Computed values

Formula; Symmetry; Method; Result
Co7Cu; Fm-3m, no. 225; r²SCAN; "cell length a 7.038 Å; volumetric mass density 9.071 g cm⁻³; mean nearest-neighbor separation 2.488 Å"
TaTiNbMo3; P2/m; r²SCAN; "cell length a 6.465 Å; lattice parameter b 3.197 Å; cell length c 10.04 Å; volumetric mass density 10.24 g cm⁻³; mean nearest-neighbor separation 2.730 Å; β (conventional cell) 107.6 degrees"